Computed values

According to r2SCAN, CsTlCO3 in P3m1 has a magnetization M of 0.0 μB per atom.
At the r2SCAN level, SrCaNi2P2 (strontium calcium nickel phosphide) in Aea2, No. 41 shows a magnetization M of 0.0 μB per atom.
At the r2SCAN level, BaPt intermetallic in Cmcm, No. 63 shows a magnetization M of 0.0 μB per atom.
At the HSE06+D3 level, Hg2SSe in R3m, No. 160 shows a magnetization M of 0.0 μB per atom.
According to r2SCAN, Al2BC2O2Sc in P-3m1, No. 164 has a magnetization M of 0.0 μB per atom.
According to r2SCAN, Sr3O(O2)2 in C2/m has a magnetization M of 0.0 μB per atom.
According to r2SCAN, Mg2Rh intermetallic in Pnma, No. 62 has a magnetization M of 0.0 μB per atom.
According to r2SCAN+rVV10, Tl3AgTe2 (thallium silver telluride) in P2_1/c, No. 14 has a magnetization M of 0.0 μB per atom.
At the r2SCAN level, LiF (lithium fluoride) shows a magnetization M of 0.0 μB per atom.
According to r2SCAN, LaBe2N2 (lanthanum beryllium nitride) in I4/mcm, No. 140 has a magnetization M of 0.0 μB per atom.
At the r2SCAN level, Zr3Zn intermetallic in I4/mmm, No. 139 shows a magnetization M of 0.0 μB per atom.
At the r2SCAN level, MoNO2Rb in Cm, No. 8 shows a magnetization M of 0.0 μB per atom.
At the r2SCAN level, Lu3N2 (lutetium nitride) in R-3m, No. 166 shows a magnetization M of 0.1 μB per atom.
At the r2SCAN+rVV10 level, Cs2Pb2O3 in Pmmn shows a magnetization M of 0.0 μB per atom.
According to r2SCAN, CMgN2Ti2 in P6_3/mmc, No. 194 has a magnetization M of 0.0 μB per atom.
At the r2SCAN+rVV10 level, CaBe(CO3)2 in C2 shows a magnetization M of 0.0 μB per atom.
At the r2SCAN+D4 level, F6H3N in R3, No. 146 shows a magnetization M of 0.0 μB per atom.
At the r2SCAN level, PbVO4 (lead vanadium oxide) in P-3, No. 147 shows a magnetization M of 0.0 μB per atom.
At the PBEsol level, Zr2NbP3 (zirconium niobium phosphide) in P6_3/mmc, No. 194 shows a magnetization M of 0.0 μB per atom.
According to r2SCAN, C4MgN4Se4Zn in R3, No. 146 has a magnetization M of 0.0 μB per atom.
At the r2SCAN level, BaPd2Sb2 (barium palladium antimonide) in I4/mmm, No. 139 shows a magnetization M of 0.0 μB per atom.
According to r2SCAN, Mg2Pd5Zn3 in Cmmm has a magnetization M of 0.0 μB per atom.
At the r2SCAN level, Ru3OsSi4 (ruthenium osmium silicide) in R-3m, No. 166 shows a magnetization M of 0.0 μB per atom.
According to r2SCAN, NaCaP in P4/nmm has a magnetization M of 0.0 μB per atom.
According to r2SCAN+rVV10, Zr5OsSn2 intermetallic in I4/mcm, No. 140 has a magnetization M of 0.0 μB per atom.
At the HSE06 level, GaPSi in P2_1, No. 4 shows a magnetization M of 0.0 μB per atom.
According to r2SCAN+rVV10, Li2BeSe2 (lithium beryllium selenide) in P2/m, No. 10 has a magnetization M of 0.0 μB per atom.
According to r2SCAN, Nb2Pd intermetallic in P-3m1, No. 164 has a magnetization M of 0.0 μB per atom.
At the r2SCAN+U level, Mn2F5 in P-1 shows a magnetization M of 0.0 μB per atom.
According to r2SCAN+rVV10, MgZrOs2 intermetallic in Fm-3m, No. 225 has a magnetization M of 0.0 μB per atom.
At the r2SCAN+rVV10 level, LaTiTaO6 (lanthanum titanium tantalum oxide) in Cm, No. 8 shows a magnetization M of 0.0 μB per atom.
According to r2SCAN+rVV10, BaTe6 in P4/mmm has a magnetization M of 0.0 μB per atom.